DFT results

According to DFT-PBEsol, PdNiBaP4 (space group I-4m2) (-0.5% [100] uniaxial strain) has an average volume per atom of 18 Å^3/atom.
At the DFT (r2SCAN) level, Al4AgPt2Cu (space group Pmmm) shows an average volume per atom of 14 Å^3/atom.
According to WC, K3RbI4 (space group Cmmm) has an average volume per atom of 45 Å^3/atom.
At the SG4 level, Pb4SnSe5 (space group R-3m) (at 1.5 GPa) shows an average volume per atom of 27 Å^3/atom.
According to DFT-PBEsol, Pb5S2SeTe2 (space group I4mm) (at 0.5 GPa) has an average volume per atom of 29 Å^3/atom.
At the rev-vdW-DF2 level, Ta2Ti3Zr3N2 (space group Fmmm) shows an average volume per atom of 16 Å^3/atom.
At the PET-MAD-S 1.6 (machine-learned potential) level, V7NbB8 (space group C2) (+3% equibiaxial strain in (001)) shows an average volume per atom of 10 Å^3/atom.
At the TPSS level, LaInSeTe (space group R3m) shows an average volume per atom of 35 Å^3/atom.
At the r2SCAN+rVV10 level, Pb3MgSr2 (space group Cm) shows an average volume per atom of 32 Å^3/atom.
At the HISS+SOC level, In4Pd2Sc3 (space group P-6) shows an average volume per atom of 20 Å^3/atom.
According to PET-OMat-S (machine-learned potential), Sn2Au2CuAg (space group Immm) (+1% [100] uniaxial strain) has an average volume per atom of 20 Å^3/atom.
According to SevenNet-0 (machine-learned potential), HgZn5Ni8Ge2 (space group Cmmm) (+1.6% equibiaxial strain in (001)) has an average volume per atom of 13 Å^3/atom.
At the DFT (r2SCAN) level, Pt12Mo (space group Im-3) shows an average volume per atom of 16 Å^3/atom.
According to DFT-PBEsol, Cr2Ta3 (space group I4/mmm) (+3.6% equibiaxial strain in (001)) has an average volume per atom of 16 Å^3/atom.
According to BEEF-vdW, Sn2Ni3Sb (space group Cmcm) has an average volume per atom of 18 Å^3/atom.
According to hybrid DFT (HSE06), Au7Ir (space group Fm-3m) has an average volume per atom of 17 Å^3/atom.